Calculations on a (21$\bar{3}$4)-oriented La$_3$RhO$_6$ surface [R$\bar{3}$] with r2SCAN meta-GGA yield a γ$_{surf}$ of 1.04 J/m².
With r2SCAN meta-GGA, we obtain for a (321)-oriented V$_6$CoNi surface [Pm$\bar{3}$] (NSP calculation) a γ$_{surf}$ of 3.17 J/m².
With r2SCAN meta-GGA, we obtain for the (332) surface of Ta4ZnB [P4/nbm] a γ$_{surf}$ of 2.91 J/m².
With r²SCAN+rVV10, we obtain for a (100)-oriented Ce$_2$SbTe surface [P4/mmm] a γ$_{surf}$ of 0.92 J/m².
Calculations on the (110) surface of ScHf6N [C2/c] with r2SCAN meta-GGA yield a γ$_{surf}$ of 2.10 J/m².
With r2SCAN meta-GGA, we obtain for the (331) surface of half-Heusler LiMgBi [F-43m] a γ$_{surf}$ of 0.48 J/m².
With r²SCAN+rVV10, we obtain for a (13$\bar{3}$)-oriented Mg$_2$CdTe$_3$ surface [Cc] a γ$_{surf}$ of 0.44 J/m².
Calculations on a (11$\bar{2}$2)-oriented Ta$_5$P$_6$ surface [P6$_3$/mcm] with r2SCAN meta-GGA yield a γ$_{surf}$ of 1.15 J/m².
Calculations on the (10-10) surface of PrPdSn [P-62m] with r2SCAN meta-GGA yield a γ$_{surf}$ of 1.20 J/m².
With r2SCAN meta-GGA, we obtain for a (110)-oriented stannite CuZn$_2$GaSe$_4$ surface a γ$_{surf}$ of 0.43 J/m².
Calculations on a (100)-oriented Zr$_3$N$_2$ surface [Fddd] with r²SCAN+rVV10 yield a γ$_{surf}$ of 1.91 J/m².
Calculations on a (31$\bar{3}$)-oriented YIn$_3$N$_4$ surface [Cm] with r2SCAN meta-GGA yield a γ$_{surf}$ of 1.38 J/m².